Task: estimate the LDA result for wurtzite Al$_{0.75}$Sc$_{0.25}$N with silicon substituted on 6.25% of cation sites and a compensating cation-vacancy concentration of 2.08% of cation sites (0 GPa, Al$_{32}$Sc$_{12}$Si$_3$N$_{48}$ quasirandom supercell, single configuration).
Answer: open-circuit longitudinal sound velocity along the c axis 8.98 km/s

Task: estimate the harmonic transition-state theory on rev-vdW-DF2 result for the conversion of adsorbed AlI$_2$ and adsorbed CuCl into adsorbed AlClI$_2$ and adsorbed Cu on Al-terminated θ-CuAl$_2$(001) (remark: this method missed its lab check on barriers).
Answer: log10 of the forward reaction rate per site in s⁻¹ at unit coverages and 200 °C 10.1, log10 of the forward reaction rate per site in s⁻¹ at unit coverages and 300 °C 10.6 and log10 of the forward reaction rate per site in s⁻¹ at unit coverages and 400 °C 10.9

Task: estimate the r2SCAN+rVV10 result for the antipolar Pbca phase of Hf$_{0.5}$Zr$_{0.5}$O$_2$ with Pb substituted on 6.25% of the cation sites and 3.12% of the O sites vacant for charge compensation (0 GPa, Hf$_{15}$Zr$_{15}$Pb$_2$O$_{62}$ quasirandom supercell, single configuration) (remark: not checked against measurements).
Answer: computed band-gap energy (counting any defect levels) 3.39 eV

Q: What does rev-vdW-DF2 give for the band of the Si-H stretch of SiH bonded to Ge and two Si (one mode per cell) at the reacting site before the step H* + H* → H2(g) (at two bonded surface atoms (Ge-H and Ge-H)) on H-covered Si(110) surface (lateral cell size 1.3 nm²)?
A: The harmonic frequency is 2075 cm⁻¹.

Q: What does r2SCAN+rVV10 give for Hf$_{0.5}$Zr$_{0.5}$O$_2$:Y (Pca2₁, 6.25% cation-site substitution, 1.56% of O sites vacant for charge balance) (in-plane lattice fixed to the polar phase's (111) plane at +3% biaxial strain, most stable orientation of this phase, one Hf$_{15}$Zr$_{15}$Y$_2$O$_{63}$ special quasirandom structure)?
A: The volume per cation is 34.95 Å3 and the mean of the two in-plane normal stresses (positive in tension) is 8.1 GPa.

Q: What does harmonic transition-state theory on optB88-vdW//rev-vdW-DF2 give for the loss of one Cl atom from adsorbed SiCl$_3$ to the Mo(110) surface, leaving SiCl$_2$* and Cl* (remark: the same calculation in rev-vdW-DF2 missed its lab check on barriers; the saddle is mainly another motion than the bond's breaking)?
A: The log10 k$_f$(200 °C) in s⁻¹ is 12.0, the log10 k$_f$(300 °C) in s⁻¹ is 12.1, the log10 k$_f$(400 °C) in s⁻¹ is 12.1 and the log₁₀(k_−1/s⁻¹), reverse step, per site with θ = 1 for each reacting adsorbate, T = 300 °C is 4.6.

Task: estimate the DD-PBE0 result for self-trapped holes (a peroxide at charge +2) in amorphous InGaZnO4 (on atoms within a few Å of an O site at the top of the valence band, originally bonded to Zn at 1.95 Å, Ga at 1.95 Å, Zn at 2.00 Å, In at 2.17 Å, Fermi level at the conduction band minimum, against the perfect film) (remark: a learned potential made the glass; not checked against measurements, and a related check on crystals missed; one site in one model).
Answer: defect formation energy, q = +2 4.53 eV

Q: What does LDA give for rutile TiO2 with 2 Sc for Ti and 1 O vacancy in 8 formula units (lowest arrangement found, (101) film clamped to the lattice of RuO2, space group P1, the ideal rutile cell's axes, single domain at 0 K and fixed strain) (remark: the same calculation in r2SCAN+rVV10 missed its lab check; undoped rutile TiO2 comes out much too soft)?
A: The effective dielectric constant perpendicular to the film plane over a ±1 MV/cm field range is 42.2, the induced out-of-plane polarisation at a field of 1 MV/cm, in the stiffer sense is 3.60 μC/cm2 and the electrostatic energy density stored at 1 MV/cm in the dielectrically stiffer direction along the film normal is 1.79 J/cm³.